{"formula": "thermal ALD Ru on Ru(0001) (precursor Ru(C6H6)(CHD), reactant CH3CH2OH)", "case": "doses: 10 Pa for 2 s then 100 Pa for 10 s, with 5 s purges, chd: 1,3-cyclohexadiene", "xc": "a mean-field microkinetic model on r2SCAN+rVV10//rev-vdW-DF2 (worse than guessing on published processes)", "remark": "this model missed its lab check; the model has no sink for the precursor's carbon, so any that stays limits growth; no growth of Ru, with solid C favoured; that may be false, as this functional puts deposition too far uphill", "net Ru growth per cycle (100 °C) [atoms/nm²]": 0.00, "net Ru growth per cycle (200 °C) [atoms/nm²]": 0.00, "net Ru growth per cycle (300 °C) [atoms/nm²]": 0.00, "net Ru growth per cycle (400 °C) [atoms/nm²]": 0.00}
{"formula": "RuH2(PF3)4/SiH2I2 thermal ALD process for RuSi on Ru/Si-terminated RuSi(110) (CsCl structure)", "case": "doses: 10 Pa for 2 s then 100 Pa for 10 s, with 5 s purges", "xc": "a mean-field microkinetic model on rev-vdW-DF2 (worse than guessing on published processes)", "remark": "this model missed its lab check; growth from the precursor alone may be false; some by-products' volatility is assumed; by-products leave only because the model's crowding weakens their binding; unlimited, CVD-like growth from an endless supply of gas, off the film's composition", "net Ru growth per cycle (200 °C) [atoms/nm²]": 1.4, "net Si growth per cycle (200 °C) [atoms/nm²]": 2.1}